{"formula": "tetragonal O₃SnSr", "case": "uniaxial [110] strain of -3.6%", "xc": "r²SCAN+D3(BJ)", "onset of the high-absorption region (α ≥ 10/μm) [eV]": 4.370, "reflectivity R(λ = 589 nm) [%]": 11.12, "refractive index at a wavelength of 589 nm": 2.001, "imaginary refractive index (589 nm)": 0.000, "refractive index at a wavelength of 193 nm": 2.297, "imaginary refractive index (193 nm)": 0.304}
{"formula": "BaHfS₃", "sg": "R3̄", "xc": "TASK", "onset of the high-absorption region (α ≥ 10/μm) [eV]": 3.817, "reflectivity R(λ = 589 nm) [%]": 16.20, "refractive index at a wavelength of 589 nm": 2.347, "imaginary refractive index (589 nm)": 0.000, "refractive index at a wavelength of 193 nm": 2.442, "imaginary refractive index (193 nm)": 0.979}
{"formula": "O₂Se", "sg": "P4₂/mbc", "case": "uniaxial [100] strain of -2.4%", "xc": "GW (G0W0 from r²SCAN)", "onset of the high-absorption region (α ≥ 10/μm) [eV]": 5.781, "reflectivity R(λ = 589 nm) [%]": 10.92, "refractive index at a wavelength of 589 nm": 1.987, "imaginary refractive index (589 nm)": 0.000, "refractive index at a wavelength of 193 nm": 2.889, "imaginary refractive index (193 nm)": 0.825, "experimental value": "unstrained O2Se (P42/mbc): refractive index = 1.76 (at 589 nm)"}
{"formula": "Al₃GaP₄S₁₂Se₄", "sg": "P1", "xc": "HSE06", "onset of the high-absorption region (α ≥ 10/μm) [eV]": 4.256, "reflectivity R(λ = 589 nm) [%]": 16.90, "refractive index at a wavelength of 589 nm": 2.396, "imaginary refractive index (589 nm)": 0.000, "refractive index at a wavelength of 193 nm": 2.335, "imaginary refractive index (193 nm)": 1.619}
{"formula": "BiLi₂O₆Ta", "sg": "R3", "case": "applied [0001]–[112̄0] shear of +3%", "xc": "PBEsol", "onset of the high-absorption region (α ≥ 10/μm) [eV]": 2.201, "reflectivity R(λ = 589 nm) [%]": 28.42, "refractive index at a wavelength of 589 nm": 3.255, "imaginary refractive index (589 nm)": 0.292, "refractive index at a wavelength of 193 nm": 1.688, "imaginary refractive index (193 nm)": 1.213}
{"formula": "CaO", "sg": "P6₃mc", "xc": "HSE06", "onset of the high-absorption region (α ≥ 10/μm) [eV]": 5.729, "reflectivity R(λ = 589 nm) [%]": 7.387, "refractive index at a wavelength of 589 nm": 1.746, "imaginary refractive index (589 nm)": 0.000, "refractive index at a wavelength of 193 nm": 2.374, "imaginary refractive index (193 nm)": 0.237, "experimental value": "CaO (phase not stated): refractive index = 1.837 (at 589 nm, made by fusion)"}
{"formula": "AsO₆SbSr", "sg": "P312", "xc": "TASK", "onset of the high-absorption region (α ≥ 10/μm) [eV]": 5.688, "reflectivity R(λ = 589 nm) [%]": 7.266, "refractive index at a wavelength of 589 nm": 1.738, "imaginary refractive index (589 nm)": 0.000, "refractive index at a wavelength of 193 nm": 2.040, "imaginary refractive index (193 nm)": 0.460}
{"formula": "CdPb₃SSe₃", "sg": "Amm2", "case": "ordered, space group Amm2", "xc": "M06", "onset of the high-absorption region (α ≥ 10/μm) [eV]": 2.477, "reflectivity R(λ = 589 nm) [%]": 37.18, "refractive index at a wavelength of 589 nm": 4.118, "imaginary refractive index (589 nm)": 0.170, "refractive index at a wavelength of 193 nm": 0.886, "imaginary refractive index (193 nm)": 2.059}
{"formula": "BeMg₂SeTe₂", "sg": "Imm2", "case": "+2.4% isotropic strain within the (010) plane", "xc": "HSE06", "onset of the high-absorption region (α ≥ 10/μm) [eV]": 4.216, "reflectivity R(λ = 589 nm) [%]": 17.33, "refractive index at a wavelength of 589 nm": 2.426, "imaginary refractive index (589 nm)": 0.000, "refractive index at a wavelength of 193 nm": 2.311, "imaginary refractive index (193 nm)": 2.295}
{"formula": "Al₃AuIn₂Se₈", "sg": "P4̄", "case": "lattice parameters set to AgAl₃In₂Se₈ values", "xc": "PBEsol", "onset of the high-absorption region (α ≥ 10/μm) [eV]": 2.231, "reflectivity R(λ = 589 nm) [%]": 29.09, "refractive index at a wavelength of 589 nm": 3.290, "imaginary refractive index (589 nm)": 0.392, "refractive index at a wavelength of 193 nm": 1.889, "imaginary refractive index (193 nm)": 2.230}
{"formula": "HfGeO4", "sg": "Cmmm", "case": "-1.2% biaxial strain in the (100) plane", "xc": "PBEsol", "onset of the high-absorption region (α ≥ 10/μm) [eV]": 4.923, "reflectivity R(λ = 589 nm) [%]": 14.55, "refractive index at a wavelength of 589 nm": 2.233, "imaginary refractive index (589 nm)": 0.008, "refractive index at a wavelength of 193 nm": 2.533, "imaginary refractive index (193 nm)": 1.359}
{"formula": "Ge₃Se₃SnTe", "sg": "Amm2", "xc": "r²SCAN0", "onset of the high-absorption region (α ≥ 10/μm) [eV]": 1.442, "reflectivity R(λ = 589 nm) [%]": 62.33, "refractive index at a wavelength of 589 nm": 6.856, "imaginary refractive index (589 nm)": 3.330, "refractive index at a wavelength of 193 nm": 1.002, "imaginary refractive index (193 nm)": 2.091}
{"formula": "Al₂Be₈CoIr", "sg": "P4̄m2", "case": "3 GPa", "xc": "PBEsol", "onset of the high-absorption region (α ≥ 10/μm) [eV]": 1.067, "reflectivity R(λ = 589 nm) [%]": 49.36, "refractive index at a wavelength of 589 nm": 4.685, "imaginary refractive index (589 nm)": 2.165, "refractive index at a wavelength of 193 nm": 2.033, "imaginary refractive index (193 nm)": 2.655}
{"formula": "Cu₂FrLiNa₂P₂", "sg": "C2/m", "case": "2 GPa", "xc": "HSE06", "onset of the high-absorption region (α ≥ 10/μm) [eV]": 1.896, "reflectivity R(λ = 589 nm) [%]": 34.21, "refractive index at a wavelength of 589 nm": 3.614, "imaginary refractive index (589 nm)": 0.826, "refractive index at a wavelength of 193 nm": 1.357, "imaginary refractive index (193 nm)": 1.711}
{"formula": "BMg₃N₃", "sg": "P4/mmm", "case": "+1% isotropic strain within the (001) plane", "xc": "HSE12s", "onset of the high-absorption region (α ≥ 10/μm) [eV]": 4.703, "reflectivity R(λ = 589 nm) [%]": 11.89, "refractive index at a wavelength of 589 nm": 2.052, "imaginary refractive index (589 nm)": 0.032, "refractive index at a wavelength of 193 nm": 2.237, "imaginary refractive index (193 nm)": 0.449}
{"formula": "AuLu₂O₆Sc", "sg": "P1̄", "case": "lattice parameters set to Lu₂ScCuO₆ values", "xc": "r²SCAN", "onset of the high-absorption region (α ≥ 10/μm) [eV]": 3.088, "reflectivity R(λ = 589 nm) [%]": 17.24, "refractive index at a wavelength of 589 nm": 2.420, "imaginary refractive index (589 nm)": 0.000, "refractive index at a wavelength of 193 nm": 2.608, "imaginary refractive index (193 nm)": 0.919}
{"formula": "Ag₂MnO₆Se", "sg": "R3", "xc": "PBE0-1/3", "onset of the high-absorption region (α ≥ 10/μm) [eV]": 4.588, "reflectivity R(λ = 589 nm) [%]": 14.43, "refractive index at a wavelength of 589 nm": 2.225, "imaginary refractive index (589 nm)": 0.000, "refractive index at a wavelength of 193 nm": 2.147, "imaginary refractive index (193 nm)": 1.015}
{"formula": "S₂Se₄Sn₂Ti", "sg": "P3m1", "case": "3 GPa", "xc": "r²SCAN+rVV10", "onset of the high-absorption region (α ≥ 10/μm) [eV]": 1.426, "reflectivity R(λ = 589 nm) [%]": 32.80, "refractive index at a wavelength of 589 nm": 3.402, "imaginary refractive index (589 nm)": 0.935, "refractive index at a wavelength of 193 nm": 2.142, "imaginary refractive index (193 nm)": 2.314}
{"formula": "alpha-Al₂O₄Sr", "case": "-1.5% isotropic strain within the (010) plane", "xc": "revM11", "onset of the high-absorption region (α ≥ 10/μm) [eV]": 12.52, "reflectivity R(λ = 589 nm) [%]": 3.582, "refractive index at a wavelength of 589 nm": 1.467, "imaginary refractive index (589 nm)": 0.000, "refractive index at a wavelength of 193 nm": 1.513, "imaginary refractive index (193 nm)": 0.000, "experimental value": "unstrained Al2O4Sr (P21): refractive index = 1.663 (at 589 nm, greatest principal value)"}
{"formula": "thortveitite-type Ge₂O₇Sc₂", "case": "3 GPa", "xc": "r²SCAN50", "onset of the high-absorption region (α ≥ 10/μm) [eV]": 10.15, "reflectivity R(λ = 589 nm) [%]": 6.151, "refractive index at a wavelength of 589 nm": 1.660, "imaginary refractive index (589 nm)": 0.000, "refractive index at a wavelength of 193 nm": 1.772, "imaginary refractive index (193 nm)": 0.000, "experimental value": "Ge2O7Sc2 (C2/m) at ambient pressure: refractive index = 1.847"}
{"formula": "NaLiRaSnSe4", "sg": "I-4", "case": "-2.4% biaxial strain in the (001) plane", "xc": "DD-r²SCANH", "onset of the high-absorption region (α ≥ 10/μm) [eV]": 4.091, "reflectivity R(λ = 589 nm) [%]": 15.02, "refractive index at a wavelength of 589 nm": 2.266, "imaginary refractive index (589 nm)": 0.000, "refractive index at a wavelength of 193 nm": 2.791, "imaginary refractive index (193 nm)": 1.750}
{"formula": "Ga2Al2NAs3", "sg": "P-4m2", "case": "+2.25% biaxial strain in the (001) plane, other dimensions held", "xc": "N12-SX", "onset of the high-absorption region (α ≥ 10/μm) [eV]": 2.151, "reflectivity R(λ = 589 nm) [%]": 31.67, "refractive index at a wavelength of 589 nm": 3.528, "imaginary refractive index (589 nm)": 0.385, "refractive index at a wavelength of 193 nm": 1.914, "imaginary refractive index (193 nm)": 2.916}
{"formula": "HfLuNO₂", "sg": "Imma", "xc": "TASK", "onset of the high-absorption region (α ≥ 10/μm) [eV]": 4.060, "reflectivity R(λ = 589 nm) [%]": 16.16, "refractive index at a wavelength of 589 nm": 2.344, "imaginary refractive index (589 nm)": 0.007, "refractive index at a wavelength of 193 nm": 2.512, "imaginary refractive index (193 nm)": 1.155}
{"formula": "O₈PbSn₃", "sg": "Pm", "case": "-1% isotropic strain within the (001) plane", "xc": "HSE06", "onset of the high-absorption region (α ≥ 10/μm) [eV]": 3.323, "reflectivity R(λ = 589 nm) [%]": 14.66, "refractive index at a wavelength of 589 nm": 2.241, "imaginary refractive index (589 nm)": 0.006, "refractive index at a wavelength of 193 nm": 2.125, "imaginary refractive index (193 nm)": 0.606}